First-principles data

* BaBi₂O₅ [No. 63]: DFT (r2SCAN) (remark: has imaginary modes; may be too low, without LO-TO splitting) maximum phonon wavenumber 510 1/cm
* Mg(XeF₂)₂(AsF₆)₂ [No. 55]: r2SCAN+rVV10 maximum phonon wavenumber 761 1/cm, highest LO phonon frequency at Γ 761 1/cm, average phonon frequency ⟨ω⟩ 312 1/cm, Debye temperature Θ_D based on the mean phonon frequency ⟨ω⟩ 598 K, largest phonon band gap 62 1/cm, ZPVE 58.0 meV per atom
* BaDy₂S₄ [No. 62]: r2SCAN+rVV10 maximum phonon wavenumber 336 1/cm, highest LO phonon frequency at Γ 336 1/cm, average phonon frequency ⟨ω⟩ 174 1/cm, Debye temperature Θ_D based on the mean phonon frequency ⟨ω⟩ 333 K, largest phonon band gap 8 1/cm, ZPVE 32.3 meV per atom
* ZnNiGaO₄ [No. 15]: r2SCAN+U maximum phonon wavenumber 691 1/cm, average phonon frequency ⟨ω⟩ 378 1/cm, Debye temperature Θ_D based on the mean phonon frequency ⟨ω⟩ 726 K, largest phonon band gap 0 1/cm, ZPVE 70.3 meV per atom, specific heat capacity at constant volume c_V (T = 298 K) 0.506 J/(g K)
* BaCaTi2O6 [Amm2]: DFT (r2SCAN) maximum phonon wavenumber 831 1/cm, highest LO phonon frequency at Γ 823 1/cm, average phonon frequency ⟨ω⟩ 338 1/cm, Debye temperature Θ_D based on the mean phonon frequency ⟨ω⟩ 648 K, largest phonon band gap 61 1/cm, ZPVE 62.8 meV per atom
* cubic RbNiF₃: r2SCAN+U maximum phonon wavenumber 499 1/cm, highest LO phonon frequency at Γ 469 1/cm, average phonon frequency ⟨ω⟩ 228 1/cm, Debye temperature Θ_D based on the mean phonon frequency ⟨ω⟩ 438 K, largest phonon band gap 38 1/cm, ZPVE 42.4 meV per atom; vs experiment: RbNiF3 (P63/mmc): Debye temperature = 325 K (single crystal, calorimetric, low temperature, lattice part after subtracting calculated spin-wave specific heat, ac calorimetry)
* KSr(BH₄)₃ [No. 33]: DFT (r2SCAN) maximum phonon wavenumber 2451 1/cm, highest LO phonon frequency at Γ 2451 1/cm, average phonon frequency ⟨ω⟩ 1023 1/cm, Debye temperature Θ_D based on the mean phonon frequency ⟨ω⟩ 1963 K, largest phonon band gap 1038 1/cm, ZPVE 190.3 meV per atom
* Tb₂Pd₂Pb [No. 127]: DFT (r2SCAN) maximum phonon wavenumber 164 1/cm, average phonon frequency ⟨ω⟩ 90 1/cm, Debye temperature Θ_D based on the mean phonon frequency ⟨ω⟩ 173 K, largest phonon band gap 24 1/cm, ZPVE 16.8 meV per atom, specific heat capacity at constant volume c_V (T = 298 K) 0.166 J/(g K)
* NaEuVO4 [Cmcm]: DFT (r2SCAN) (remark: has imaginary modes; may be too low, without LO-TO splitting) maximum phonon wavenumber 854 1/cm
* Sc3AlO6 [Cmc21]: DFT (r2SCAN) maximum phonon wavenumber 848 1/cm, highest LO phonon frequency at Γ 848 1/cm, average phonon frequency ⟨ω⟩ 405 1/cm, Debye temperature Θ_D based on the mean phonon frequency ⟨ω⟩ 777 K, largest phonon band gap 17 1/cm, ZPVE 75.3 meV per atom
* CsRb2Au3Sb2 [R-3m]: r2SCAN+rVV10 maximum phonon wavenumber 194 1/cm, highest LO phonon frequency at Γ 194 1/cm, average phonon frequency ⟨ω⟩ 77 1/cm, Debye temperature Θ_D based on the mean phonon frequency ⟨ω⟩ 147 K, largest phonon band gap 22 1/cm, ZPVE 14.2 meV per atom
* MnCrGeO₆ [No. 102]: r2SCAN+U maximum phonon wavenumber 810 1/cm, average phonon frequency ⟨ω⟩ 437 1/cm, Debye temperature Θ_D based on the mean phonon frequency ⟨ω⟩ 839 K, largest phonon band gap 14 1/cm, ZPVE 81.3 meV per atom, specific heat capacity at constant volume c_V (T = 298 K) 0.563 J/(g K)
* Sr₂NiO₄ [No. 227]: r2SCAN+U (remark: has imaginary modes; may be too low, without LO-TO splitting) maximum phonon wavenumber 575 1/cm
* AsO₂ [No. 2]: r2SCAN+rVV10 maximum phonon wavenumber 889 1/cm, highest LO phonon frequency at Γ 889 1/cm, average phonon frequency ⟨ω⟩ 411 1/cm, Debye temperature Θ_D based on the mean phonon frequency ⟨ω⟩ 789 K, largest phonon band gap 26 1/cm, ZPVE 76.5 meV per atom
* Ge₂WF₈ [No. 2]: r2SCAN+U+rVV10 maximum phonon wavenumber 645 1/cm, highest LO phonon frequency at Γ 640 1/cm, average phonon frequency ⟨ω⟩ 253 1/cm, Debye temperature Θ_D based on the mean phonon frequency ⟨ω⟩ 485 K, largest phonon band gap 53 1/cm, ZPVE 47.0 meV per atom
* HgZnTe2 [Pmn21]: r2SCAN+rVV10 maximum phonon wavenumber 191 1/cm, highest LO phonon frequency at Γ 191 1/cm, average phonon frequency ⟨ω⟩ 105 1/cm, Debye temperature Θ_D based on the mean phonon frequency ⟨ω⟩ 201 K, largest phonon band gap 6 1/cm, ZPVE 19.5 meV per atom
* WMo3 [R-3m]: DFT (r2SCAN) maximum phonon wavenumber 274 1/cm, average phonon frequency ⟨ω⟩ 188 1/cm, Debye temperature Θ_D based on the mean phonon frequency ⟨ω⟩ 360 K, largest phonon band gap 0 1/cm, ZPVE 34.9 meV per atom, specific heat capacity at constant volume c_V (T = 298 K) 0.197 J/(g K)
* BaMgMnS3 [Cmcm]: DFT (r2SCAN) maximum phonon wavenumber 369 1/cm, highest LO phonon frequency at Γ 369 1/cm, average phonon frequency ⟨ω⟩ 184 1/cm, Debye temperature Θ_D based on the mean phonon frequency ⟨ω⟩ 353 K, largest phonon band gap 0 1/cm, ZPVE 34.2 meV per atom
* adamite (Zn₂(AsO₄)(OH)): DFT (r2SCAN) maximum phonon wavenumber 3742 1/cm, average phonon frequency ⟨ω⟩ 516 1/cm, Debye temperature Θ_D based on the mean phonon frequency ⟨ω⟩ 990 K, largest phonon band gap 2817 1/cm, ZPVE 96.0 meV per atom, specific heat capacity at constant volume c_V (T = 298 K) 0.550 J/(g K)
* BaY₂Ge₃O₁₀ [No. 11]: DFT (r2SCAN) maximum phonon wavenumber 868 1/cm, highest LO phonon frequency at Γ 868 1/cm, average phonon frequency ⟨ω⟩ 365 1/cm, Debye temperature Θ_D based on the mean phonon frequency ⟨ω⟩ 700 K, largest phonon band gap 163 1/cm, ZPVE 67.9 meV per atom
* AgBiZrS₄ [No. 74]: DFT (r2SCAN) maximum phonon wavenumber 335 1/cm, highest LO phonon frequency at Γ 335 1/cm, average phonon frequency ⟨ω⟩ 172 1/cm, Debye temperature Θ_D based on the mean phonon frequency ⟨ω⟩ 329 K, largest phonon band gap 0 1/cm, ZPVE 31.9 meV per atom
* BaCaP₄O₁₂ [No. 14]: DFT (r2SCAN) maximum phonon wavenumber 1328 1/cm, highest LO phonon frequency at Γ 1328 1/cm, average phonon frequency ⟨ω⟩ 506 1/cm, Debye temperature Θ_D based on the mean phonon frequency ⟨ω⟩ 971 K, largest phonon band gap 124 1/cm, ZPVE 94.2 meV per atom
* Ta₅S₈ [No. 194]: DFT (r2SCAN) maximum phonon wavenumber 411 1/cm, average phonon frequency ⟨ω⟩ 249 1/cm, Debye temperature Θ_D based on the mean phonon frequency ⟨ω⟩ 478 K, largest phonon band gap 94 1/cm, ZPVE 46.4 meV per atom, specific heat capacity at constant volume c_V (T = 298 K) 0.244 J/(g K)
* Ti3Sn7O20 [Cmmm]: DFT (r2SCAN) maximum phonon wavenumber 780 1/cm, average phonon frequency ⟨ω⟩ 384 1/cm, Debye temperature Θ_D based on the mean phonon frequency ⟨ω⟩ 736 K, largest phonon band gap 0 1/cm, ZPVE 71.4 meV per atom, specific heat capacity at constant volume c_V (T = 298 K) 0.428 J/(g K)